Computed values

1. Hf5Sn2S12 in C2/m: PBE volume 26.6 Å³ per atom
2. monoclinic ordered Na0.5Li0.5GdO2 in P21: r²SCAN volume 13.9 Å³ per atom
3. Rb2MnF5 in P4/mmm: r2SCAN+rVV10 volume 18.2 Å³ per atom
4. orthorhombic InBiSe2S in Pnma: r2SCAN+rVV10 volume 26.6 Å³ per atom
5. monoclinic Ge2P2S6 in P21/c: r2SCAN+D4 volume 22.2 Å³ per atom
6. ScMgSi in Cmcm: r²SCAN volume 20.0 Å³ per atom
7. SmIr2Si2 in I4/mmm: PBE volume 17.0 Å³ per atom
8. monoclinic LaPtAu intermetallic in C2/m: PBE volume 23.2 Å³ per atom